Simulation summary

Q: What does diffusion Monte Carlo on cohesion (with LDA's fixed nodes, against r2SCAN) give for KSeO3 (P21/m)?
A: The ΔE_coh (DMC − DFT) is -0.04 eV/atom.

Q: What does diffusion Monte Carlo on cohesion (with LDA's fixed nodes, against r2SCAN) give for Ca3PN (Pnma)?
A: The ΔE_coh (DMC − DFT) is -0.20 eV/atom.

Q: What does diffusion Monte Carlo on cohesion (with LDA's fixed nodes, against r2SCAN+rVV10) give for ZrNBr (R-3m)?
A: The ΔE_coh (DMC − DFT) is -0.04 eV/atom.

Task: estimate the diffusion Monte Carlo on cohesion (with LDA's fixed nodes, against r2SCAN+rVV10) result for cubic boron monoarsenide.
Answer: ΔE_coh (DMC − DFT) -0.16 eV/atom

Q: What does diffusion Monte Carlo on cohesion (with LDA's fixed nodes, against r2SCAN+rVV10) give for monoclinic As2Se3 (P21/c)?
A: The ΔE_coh (DMC − DFT) is -0.15 eV/atom.

Q: What does diffusion Monte Carlo on cohesion (with LDA's fixed nodes, against r2SCAN+rVV10) give for calcite-type magnesium carbonate?
A: The ΔE_coh (DMC − DFT) is -0.19 eV/atom.

Q: What does diffusion Monte Carlo on cohesion (with LDA's fixed nodes, against r2SCAN+rVV10) give for Ca4SbPO (I4mm)?
A: The ΔE_coh (DMC − DFT) is -0.47 eV/atom.

Q: What does diffusion Monte Carlo on cohesion (with LDA's fixed nodes, against r2SCAN+rVV10) give for AlTeI (P21/m)?
A: The ΔE_coh (DMC − DFT) is -0.10 eV/atom.

Q: What does diffusion Monte Carlo on cohesion (with LDA's fixed nodes, against r2SCAN) give for Ca2Si (Fm-3m)?
A: The ΔE_coh (DMC − DFT) is -0.21 eV/atom.

Task: estimate the diffusion Monte Carlo on cohesion (with LDA's fixed nodes, against r2SCAN) result for BaMg2Sb2 (P-3m1).
Answer: ΔE_coh (DMC − DFT) -0.10 eV/atom

Task: estimate the diffusion Monte Carlo on cohesion (with LDA's fixed nodes, against r2SCAN+rVV10) result for bromine(V) fluoride (Cmc21).
Answer: ΔE_coh (DMC − DFT) -0.31 eV/atom

Task: estimate the diffusion Monte Carlo on cohesion (with LDA's fixed nodes, against r2SCAN+rVV10) result for LiBeP (P4/nmm).
Answer: ΔE_coh (DMC − DFT) -0.28 eV/atom

Q: What does diffusion Monte Carlo on cohesion (with LDA's fixed nodes, against r2SCAN) give for Sr2NI (R-3m)?
A: The ΔE_coh (DMC − DFT) is 0.00 eV/atom.

Q: What does diffusion Monte Carlo on cohesion (with LDA's fixed nodes, against r2SCAN+rVV10) give for Be5CP2 (I-4m2)?
A: The ΔE_coh (DMC − DFT) is -0.40 eV/atom.

Task: estimate the diffusion Monte Carlo on cohesion (with LDA's fixed nodes, against r2SCAN+rVV10) result for chlorine oxytrifluoride (P21/c).
Answer: ΔE_coh (DMC − DFT) -0.37 eV/atom

Q: What does diffusion Monte Carlo on cohesion (with LDA's fixed nodes, against r2SCAN) give for alpha-MgH2 (P42/mnm)?
A: The ΔE_coh (DMC − DFT) is -0.04 eV/atom.